NiMnBr4 in P21212 / r2SCAN+U+rVV10 / ΔEf: -0.89 eV/atom
trigonal BaBi2O6 in P-31m / DFT (r2SCAN) / density: 6.87 g/cm3 / energy relative to the most stable decomposition products: -10 meV atom⁻¹ / E_coh per atom: 4.12 eV/atom
YRu2 in P63/mmc / DFT (PBE) / density: 9.01 g/cm3 / energy relative to the most stable decomposition products: -127 meV atom⁻¹ / E_coh per atom: 6.20 eV/atom / N(EF): 1.15 per eV per atom
orthorhombic La2O2PdS2 in Immm / hybrid DFT (HSE06) / ΔEf: -2.48 eV/atom